With HSE06 ΔSCF on r²SCAN+rVV10 geometries, we obtain for an N atom (in C6H17HfN3; bonded to 2 C and Hf; one of 2 alike) of reacted Hf(NMe2)4 (split into C6H17HfN3 (on N and Si), H (on N) and C2H6N (on Si)) on clean β-Si3N4(10-10) surface (areal coverage of 0.76 per square nanometer) (remark: not checked against measurements; other products may be lower) a N 1s ΔBE (ref.: N bound to 2 C and 1 Hf in gaseous Hf[N(CH3)2]4) of 1.01 eV.
Calculations on an N atom (in C8H19HfN2; bonded to 2 C and Hf; accepting an H bond from O) of the adsorbed product of the step O-Hf(NEt2)3* → O-Hf(NEt2)(NEtCHMe)* + HNEt2 (earlier: Hf(NEt2)4 binds at O-H and loses NEt2 as HNEt2) on (101) surface of α-cristobalite SiO2 with a single-silanol density of 4.9 nm⁻² (areal coverage of 0.61 per square nanometer) with r²SCAN ΔSCF on r²SCAN+rVV10 geometries (remark: not checked against measurements; the product may have lower forms) yield a N 1s core-level shift (CLS) vs. N bonded to 2 C and Hf in gas-phase TDEAH of 0.40 eV and an initial-state part of the N 1s shift (relative to N bonded to 2 C and Hf in gaseous Hf(NEt2)4) of 0.80 eV.
With r²SCAN ΔSCF, we obtain for the complex formed by a Ca substitutional on Ga and an Al substitutional on Ga (Ca_Ga–Al_Ga) in wurtzite GaN (space group P6_3mc) (charge -1, atom: N with 1 Al at 1.83 Å, 2 Ga at 1.89 to 1.90 Å and 1 Ca at 2.23 Å, 1.8 Å from the defect) (remark: such values missed their lab check) a binding-energy shift of the N 1s photoemission peak from its position in the defect-free material of -1.41 eV, an initial-state term of ΔE_B(N 1s) (defective minus perfect crystal) of -1.65 eV and a final-state relaxation contribution to the N 1s BE shift from the perfect-lattice value of 0.24 eV.
Calculations on an N atom (in C6H17HfN2O; bonded to 2 C and Hf) of the adsorbed product of the step O-Hf(NEtMe)3* + H2O → O-Hf(NEtMe)2(OH)* + HNEtMe (earlier: Hf(NEtMe)4 binds at O-H and loses NEtMe as HNEtMe) on monoclinic ZrO2(-111) hydroxylated to 4.5 bridged OH groups/nm² (areal coverage of 0.75 per square nanometer) with r²SCAN ΔSCF on r²SCAN+rVV10 geometries (remark: not checked against measurements; the product may have lower forms) yield a nitrogen 1s core-level shift (CLS) from the N site with 2 C and one Hf as nearest neighbours in an isolated Hf(NEtMe)4 molecule of -0.53 eV, an initial-state N 1s binding energy shift with respect to N bound to 2 C and Hf in gaseous TEMAH of 0.22 eV and a contribution of final-state effects to the N 1s XPS shift relative to nitrogen bonded to 2 C and Hf in gaseous tetrakis(ethylmethylamido)hafnium of -0.75 eV.